DD-PBE0 on HSE06 geometries gives substitutional Fe on the Ga site complexed with substitutional Ca on the Ga site (Fe_Ga–Ca_Ga) in wurtzite gallium mononitride (charge -1, spin 5/2, about Cs symmetry, nucleus: Ga with 4 N at 1.89 to 1.97 Å, 3.29 Å from the atom with the most spin, mean of 2 alike) (remark: the isotropic part lacks core polarization) a ⁶⁹Ga isotropic hyperfine coupling of 7.63 MHz and a ⁶⁹Ga anisotropic hyperfine parameter b (A∥ = a + 2b) of 0.86 MHz.